Simulation summary

Ba3IrO6 (C2/m) by DFT (r2SCAN) (remark: not the ground state; without LO-TO splitting) -> ω$_{max}$(Γ) 723 1/cm
CuAg8 (I4/mmm) by GFN1-xTB (tight binding) (remark: without LO-TO splitting) -> ω$_{max}$(Γ) 154 1/cm